Simulation summary

Task: estimate the GGA-PBEsol result for the neutral Ti vacancy (VTi) in Ti₂CoNiSi₈ (Cmmm) (24 atoms/cell).
Answer: near-Fermi-level density of states (DOS, window half-width ≈ 0.4 eV) 0.425 states/eV per atom

Task: estimate the GGA-PBE result for an O atom occupying a N lattice site (ON) in tantalum mononitride (P-62m) (1/18 substitution).
Answer: near-Fermi-level density of states (DOS, window half-width ≈ 0.4 eV) 0.142 states/eV per atom

Q: What does LDA give for Hf₄Tl₃ (P6/mmm)?
A: The near-Fermi-level density of states (DOS, window half-width ≈ 0.4 eV) is 0.384 states/eV per atom.

Task: estimate the r²SCAN result for TaNbN (P3m1).
Answer: near-Fermi-level density of states (DOS, window half-width ≈ 0.4 eV) 0.414 states/eV per atom

Task: estimate the LAK result for the neutral Sb vacancy (VSb) in rock-salt yttrium antimonide (32 atoms/cell).
Answer: near-Fermi-level density of states (DOS, window half-width ≈ 0.4 eV) 0.200 states/eV per atom

Task: estimate the WC result for rock-salt indium(III) nitride (Fm-3m) (remark: doubtful).
Answer: near-Fermi-level density of states (DOS, window half-width ≈ 0.4 eV) 0.048 states/eV per atom

Task: estimate the GGA-PBE result for ordered Hf₀.₁₂₅Zr₀.₈₇₅N (C2/m).
Answer: near-Fermi-level density of states (DOS, window half-width ≈ 0.4 eV) 0.350 states/eV per atom

Q: What does GGA-PBEsol give for AlB2-type NbB2 (P6/mmm)?
A: The near-Fermi-level density of states (DOS, window half-width ≈ 0.4 eV) is 0.321 states/eV per atom.

Task: estimate the GGA-PBE result for an O atom occupying a N lattice site (ON) in NbMoCN (R3m) (doped with 25% oxygen).
Answer: near-Fermi-level density of states (DOS, window half-width ≈ 0.4 eV) 0.395 states/eV per atom

Q: What does GGA-PBEsol give for a neutral As-on-Mo antisite in WMoP3As (Cm) (36-atom cell)?
A: The near-Fermi-level density of states (DOS, window half-width ≈ 0.4 eV) is 0.213 states/eV per atom.

Task: estimate the revTPSS result for TaNbC2 (P-6) (remark: doubtful: the cell's symmetry or starting geometry may have kept it from a lower structure).
Answer: near-Fermi-level density of states (DOS, window half-width ≈ 0.4 eV) 0.583 states/eV per atom

Task: estimate the GGA-PBE result for an Al atom occupying a Si lattice site (AlSi) (site 1 of 2) in tr6-calcium disilicide (doped with 25% aluminum).
Answer: near-Fermi-level density of states (DOS, window half-width ≈ 0.4 eV) 0.294 states/eV per atom

Task: estimate the GGA-PBEsol result for Ta3NbSi4C8 (P3m1).
Answer: near-Fermi-level density of states (DOS, window half-width ≈ 0.4 eV) 0.240 states/eV per atom

Task: estimate the GGA-PBE result for a Cl atom occupying a Se lattice site (ClSe) in cubic palladium diselenide (doped with 6.25% chlorine).
Answer: near-Fermi-level density of states (DOS, window half-width ≈ 0.4 eV) 0.561 states/eV per atom

Q: What does rSCAN give for an As atom occupying a S lattice site (AsS) in SnPtSSe₃ (P3m1) (1/4 substitution)?
A: The near-Fermi-level density of states (DOS, window half-width ≈ 0.4 eV) is 0.161 states/eV per atom.

Task: estimate the GGA-PBE result for Mn2FeCo5 (C2/m).
Answer: near-Fermi-level density of states (DOS, window half-width ≈ 0.4 eV) 1.196 states/eV per atom, spin polarization P close to the Fermi level -19.59 % and maximum site-projected spin moment 2.588 μB

Task: estimate the revPBE+SOC result for Ga₃AsSb₂ (P3m1) (remark: doubtful).
Answer: near-Fermi-level density of states (DOS, window half-width ≈ 0.4 eV) 0.051 states/eV per atom

Task: estimate the r2SCAN+D3(BJ) result for a Cl atom occupying a Te lattice site (ClTe) in ordered HfSSe₀.₅Te₀.₅ (P3m1) (1/4 substitution).
Answer: near-Fermi-level density of states (DOS, window half-width ≈ 0.4 eV) 0.276 states/eV per atom

Q: What does GGA-PBEsol give for Na3Au (Fm-3m)?
A: The near-Fermi-level density of states (DOS, window half-width ≈ 0.4 eV) is 0.287 states/eV per atom and the highest phonon frequency at q = 0 for the cell used in the calculation is 167.1 1/cm.

Task: estimate the LDA result for the neutral C vacancy (VC) (site 1 of 2) in ordered Si₂.₅Ge₀.₅C₂ (Cm) (30 atoms/cell).
Answer: near-Fermi-level density of states (DOS, window half-width ≈ 0.4 eV) 0.114 states/eV per atom

Q: What does GGA-PBEsol give for a P atom occupying a C lattice site (PC) in ordered Si₁.₅Ge₀.₅C (Imm2) (doped with 25% phosphorus)?
A: The near-Fermi-level density of states (DOS, window half-width ≈ 0.4 eV) is 0.156 states/eV per atom.

Q: What does PBE+D3(BJ) give for Pb substituting for Bi in BiVSe4 (P-6m2) (1 in 4)?
A: The near-Fermi-level density of states (DOS, window half-width ≈ 0.4 eV) is 0.623 states/eV per atom, the spin polarization P close to the Fermi level is -6.93 %, the total spin magnetic moment of the cell is 3.872 μB and the maximum site-projected spin moment is 0.976 μB.

Task: estimate the GGA-PBE result for ordered Ta₀.₅Nb₀.₅Co₃ (P-6m2).
Answer: near-Fermi-level density of states (DOS, window half-width ≈ 0.4 eV) 1.034 states/eV per atom

Q: What does GGA-PBEsol give for a neutral N vacancy (site 2 of 2) in Ga4N2PAs (P3m1) (32-atom cell)?
A: The near-Fermi-level density of states (DOS, window half-width ≈ 0.4 eV) is 0.131 states/eV per atom.